Simulation summary

Calculations on SrPd3Be2 [P6/mmm] with r2SCAN yield a strontium 4d density of states at the Fermi energy per eV per strontium atom of 0.26 and a palladium 4d density of states at the Fermi energy per eV per palladium atom of 0.13.

With r2SCAN, we obtain for orthorhombic Sr2CoRh2 [Immm, No. 71] a V/N of 22.0 Å3/atom.

Calculations on hexagonal SrBi2O(BO3)2 [P63/m, No. 176] with r²SCAN+rVV10 yield an absolute value of eQV_zz/h at the bismuth nucleus of 383 MHz and a highest ν_NQR(Bi) of 61.0 MHz.

Calculations on trigonal RaPbSn [P3m1, No. 156] with r²SCAN shifted to the HSE06 gap yield a n⊥c (λ = 589 nm) of 4.32 and a real part of the refractive index for E ∥ c at 589 nm of 3.55.

Calculations on tetragonal HfPd4Zn2Ga [P4/mmm, No. 123] with r2SCAN yield a ⟨V_Bader⟩(Hf) of 12.6 Å3, a ⟨V_Bader⟩(Pd) of 17.9 Å3, a ⟨V_Bader⟩(Zn) of 12.1 Å3 and a ⟨V_Bader⟩(Ga) of 12.5 Å3.

With r2SCAN, we obtain for Mg3Au2Sn [P4/mmm] a hyperbolic bandwidth of 0.00 eV and a ⟨ε2^inter⟩ (800–2500 nm) of 38.

With r2SCAN, we obtain for orthorhombic V2Mo2Cr [Cmcm, No. 63] a bulk modulus K of 187 GPa.

With r2SCAN, we obtain for trigonal Rb2Tl4O7 [P-31m, No. 162] a V/N of 17.2 Å3/atom.

With r²SCAN+U+rVV10 shifted to the HSE06 gap, we obtain for monoclinic FeSn2(BO3)2 [C2/m, No. 12] a theoretical excess of the optical onset over the energy gap of 0.44 eV, an energy at which direct absorption first reaches 10 per micrometre of 3.29 eV, a linear absorption coefficient (direct transitions, 589 nm) of 0.38 per μm and a maximum theoretical PV efficiency for a 0.5-micrometer-thick absorber (direct absorption only) of 14.3 %.

With r2SCAN, we obtain for monoclinic Ag3GeSe2S2 [C2, No. 5] a modulus of elasticity in shear of 12.0 GPa, a modulus of elasticity in tension of 33.5 GPa, a negative ratio of transverse to axial strain of 0.40, a ρ of 5.36 g cm⁻³, an inverse volume compressibility of 56.5 GPa and a universal anisotropy index A^U of 1.4.

Calculations on monoclinic Cu2GaSe2S [Cc, No. 9] with r2SCAN yield a modulus of elasticity in shear of 26.7 GPa, a modulus of elasticity in tension of 71.7 GPa, a negative ratio of transverse to axial strain of 0.34, a ρ of 5.31 g cm⁻³, an inverse volume compressibility of 76.4 GPa and a universal anisotropy index A^U of 1.0.

Calculations on trigonal BaLaIn2Sn2 [P-3m1, No. 164] with r2SCAN yield an interband ε2 at 3 eV of 17 and an interband ε2 at 5 eV of 7.0.